formula & system & functional & result \\
\hline
α-cristobalite SiO$_{2}$(101) with a single-silanol density of 4.9 nm⁻² & band of the O-H stretch of weakly hydrogen-bonded OH bonded to Si (the higher in wavenumber of 2 such; 2 modes per cell) at the reacting site before the step O-H* + Mo(NMe2)4 → O-Mo(NMe2)3* + HNMe2, cell area 1.6 nm² & rev-vdW-DF2 & mean bond length ⟨r⟩ of the stretching bonds 0.976 Å \\
(0001)-oriented α-Al$_{2}$O$_{3}$ with a hydroxylated surface (15.3 bridging OH sites/nm²) & band of the O-H stretch of hydrogen-bonded OH bonded to two Al (2 modes per cell) at the reacting site before the step O-H* + HfBr4 → O-HfBr3* + HBr, cell area 1.4 nm² & rev-vdW-DF2 & mean bond length ⟨r⟩ of the stretching bonds 0.986 Å \\
β-Si3N4(0001) with 6.0 NH2 and 6.0 NH per nm² & band of the antisymmetric Si-N stretch of N bonded to Hf and two Si (one mode per cell) at the reacting site before the step N-HfCl3* + N2H4 → N-HfCl2(NHNH2)* + HCl (earlier: HfCl4 binds at N-H and loses Cl as HCl), 1.5 nm² cell & rev-vdW-DF2 & mean bond length ⟨r⟩ of the stretching bonds 1.714 Å \\
otherwise hydrogen-terminated Si(111) surface & band of the Si-H stretch of SiH bonded to three Si (2 modes per cell) beside the reacting site before the step B2H6(g) → BH3* + BH3(g) (at two neighbouring top atoms (bare Si and bare Si)), cell area 1.2 nm² & r2SCAN+rVV10 & mean bond length ⟨r⟩ of the stretching bonds 1.495 Å; interatomic force constant along the bond axis, from the Cartesian Hessian 15.9 eV/Å² \\